First-principles data

- oxygen interstitial in low-density a-InGaZnO₄ with a density of 5.53 g cm⁻³, at a site where it rests at charge 0 as a peroxide ion, with O bonded to Zn at 2.00 Å, In at 2.12 Å, Zn at 2.35 Å, In at 2.64 Å, and O bonded to In at 2.09 Å: HSE06 (relaxed in HSE06) (remark: a learned potential made the glass; not checked against measurements, and a related check on crystals missed; one site in one model) acceptor level (0/-1) below Ec 1.31 eV, double acceptor level (-1/-2) below Ec 1.76 eV, transition level (0/-2) above Ev 1.07 eV, acceptor ionization energy (0/-1) 1.29 eV, double acceptor level (-1/-2) above Ev 0.85 eV